Calculated properties

| compound | symmetry | system | theory | remark | result |
|---|---|---|---|---|---|
| C7H5AtO2 | P21 | - | LDA | - | hole effective mass (harmonic mean over directions) 1.730 m0 |
| Ca5P8 | C2/m | - | LDA | - | hole effective mass (harmonic mean over directions) 0.573 m0 |
| C6H4Br2O2Te | Pc | - | rVV10 | - | hole effective mass (harmonic mean over directions) 1.534 m0; G_VRH 5.99 GPa; VRH Young's modulus 15.82 GPa; Hill-averaged Poisson ratio 0.322 |
| Xe | P63/mmc | - | SG4 | - | hole effective mass (harmonic mean over directions) 2.347 m0 |
| BaPd2S4 | P21/m | (001) biaxial strain, ε = -0.8% | PBEsol | doubtful | hole effective mass (harmonic mean over directions) 1.174 m0 |
| CH3F | P21/c | - | TASK | doubtful | hole effective mass (harmonic mean over directions) 3.193 m0 |
| Sc3InGa2N6 | Amm2 | - | PBEsol | - | hole effective mass (harmonic mean over directions) 0.597 m0 |
| Pb2SnZnS4 | Pm | at 2 gigapascals | MS0 | - | hole effective mass (harmonic mean over directions) 0.507 m0 |